Computed values

Sn$_{2}$CdTe$_{3}$ [P$\bar{3}$m1, no. 164], (10$\bar{1}$0) face, film 11.6 angstroms in thickness by PBE -> surface energy σ 0.25 J m⁻²
Zn$_{5}$CdS$_{6}$ [P3m1, no. 156], As atom occupying a S lattice site (As$_{\mathrm{S}}$) (site 1 of 6), 1-in-18 replacement by PBEsol (remark: doubtful) -> substitutional energy 2.38 eV
MgHgSeTe [R3m], (11-20) surface, 11.1 Å film by r2SCAN -> calculated band gap 1.32 eV
AlGa$_{2}$P$_{3}$ [P3m1, no. 156] by PBE -> lattice parameter along the a axis 3.895 angstrom, unit cell dimension c 9.527 angstrom